Simulation summary

r2SCAN run on orthorhombic Cu2S3Si (Cmc21), [100] axis strained uniaxially by +1% finished: strain energy = 0.583 meV per atom, uniaxial stress (tension positive) = 1.073 GPa